Computed values

Compound	System	Method	Remark	Result
low-density amorphous InGaZnO<sub>4</sub> (5.53 g/cm³)	Ga atom (bonded to 4 O; 3.51 Å from the defect) at interstitial H (charge -1; as a hydroxyl; nearest metals Zn at 2.4 Å, Ga at 2.5 Å, In at 2.5 Å, In at 2.8 Å and Ga at 3.2 Å)	LAK on r²SCAN geometries	such values missed their lab check; a learned potential made the glass; metals trap two of the electrons, and in HSE06 such forms are almost never as stable as charge +1; includes a lasting rearrangement of the glass	quadrupole coupling C_Q of ⁷¹Ga -11.0 MHz
bare Ru(0001) surface	reaction Ru(chd)(CO)3 → Ru(chd)(CO)3* (between the inhibitors; Ru(chd)(CO)3 = tricarbonyl(1,3-cyclohexadiene)ruthenium) at a full inhibitor layer of bis(dimethylamino)dimethylsilane (bound by SiMe2(NMe2)2 → SiC6H17N2* + ½ H2; 1.9 per nm²), cell footprint 1.57 nm²	optB88-vdW//r²SCAN+rVV10	not checked against measurements; the inhibitors move aside, over an unknown barrier	reaction energy (from the separated reactants to the adsorbed products) -1.42 eV